- C20H56Br [Pm]: r2SCAN+rVV10 total magnetic moment per atom 0.0 Bohr magnetons per atom
- CaSn3 [Pm-3m]: r2SCAN total magnetic moment per atom 0.0 Bohr magnetons per atom
- Ba2CaBi2 [I-42d]: r2SCAN+rVV10 total magnetic moment per atom 0.0 Bohr magnetons per atom
- BaCu6Au2Te3 [P4mm]: r2SCAN total magnetic moment per atom 0.0 Bohr magnetons per atom